Simulation summary

* amorphous Al80La20 oxide: r2SCAN+rVV10 (remark: a learned potential made the glass) mean Born charge of Al 2.71 e, mean Born charge of La 3.95 e, mean Born charge of O -1.97 e